Computed values

Task: estimate the DFT-r2SCAN result for La10 Sb3 Si3 [#189].
Answer: free-carrier plasma frequency 2.15 eV, square root of the mean-square Fermi velocity 2.80 ×10⁵ m/s, ρλ 34.9 ×10⁻¹⁶ Ω m², lowest Drude plasma frequency 1.92 eV, maximum plasma energy ħω_p 2.56 eV and electrical resistivity times electron mean free path (ρ·λ) for transport along the best axis 27.7 ×10⁻¹⁶ Ω m²

Q: What does r²SCAN+U+rVV10 give for Co3 Mn1 O8 [#166]?
A: The average partial charge on cobalt by Bader partitioning is 1.69 e, the average partial charge on manganese by Bader partitioning is 2.00 e and the average partial charge on oxygen by Bader partitioning is -0.88 e.

Task: estimate the r²SCAN+rVV10 result for hexagonal Na3Bi [#194].
Answer: electron density-of-states effective mass 0.049 m₀, N_C (300 K) 2.7e+17 cm⁻³, CB1–CB2 separation 1.61 eV, effective mass of a hole (m*_h) 1.3 m₀, m*_DOS,h 2.6 m₀ and VB effective density of states at 300 K 1e+20 cm⁻³

Q: What does r²SCAN+rVV10 give for Bi1 I6 Na2 Tl1 [#146]?
A: The 5p-projected electron count per I site in the occupied bands is 5.4 and the occupied I 5p band centre relative to the VBM is -1.61 eV.

Q: What does r²SCAN + SOC give for Cl3 I2 Tl5 [#12]?
A: The magnitude of the valence-band spin splitting is 0.00 meV, the k-linear spin-splitting coefficient of the valence band is 0.00 eV Å, the magnitude of the conduction-band spin splitting is 0.00 meV and the CB spin-splitting coefficient α is 0.00 eV Å.

Task: estimate the DFT-r2SCAN result for Ce1 Cu2 Ge2 [#139].
Answer: crystal density 7.80 g/cm³

Q: What does DFT-r2SCAN give for Ca2 P3 Rh3 [#71] (remark: metallic, and in good metals electrons carry most of the heat)?
A: The ratio of bulk to shear moduli (K/G) is 1.93, the longitudinal sound velocity is 6.10 km s⁻¹, the transverse sound velocity is 3.38 km s⁻¹, the average speed of sound is 3.76 km s⁻¹, the Debye temperature θ_D is 437 K and the minimum lattice thermal conductivity κ_min is 1.1 W/m·K.

Q: What does r²SCAN+rVV10 give for Au1 Ba2 Bi2 Pd1 [#187]?
A: The minimum gold–bismuth bond distance d_min is 2.77 Å, the minimum palladium–bismuth bond distance d_min is 2.77 Å and the minimum barium–palladium bond distance d_min is 3.62 Å.

Q: What does DFT-r2SCAN give for Ru1 W1 Zn1 [#129]?
A: The Zn–Zn nearest-neighbor distance is 2.57 Å and the minimum tungsten–ruthenium bond distance d_min is 2.61 Å.

Task: estimate the DFT-HSE06 result for Ag2 Be1 S4 Sn1 [#121].
Answer: calculated energy gap 1.45 eV

Task: estimate the DFT-r2SCAN result for La2 Mg1 Ni4 Si3 [#115].
Answer: spectral width of the hyperbolic regime 0.00 eV and average interband ε₂ between 800 and 2500 nm 33

Q: What does DFT-r2SCAN give for Au1 In1 Pd2 [#51]?
A: The 4d-projected electron count per Pd site in the occupied bands is 9.4, the band center ε_4d − E_F of occupied Pd states is -2.87 eV, the 5d-projected electron count per Au site in the occupied bands is 9.7, the band center ε_5d − E_F of occupied Au states is -4.41 eV, the 5s-projected electron count per In site in the occupied bands is 1.1 and the band center ε_5s − E_F of occupied In states is -6.53 eV.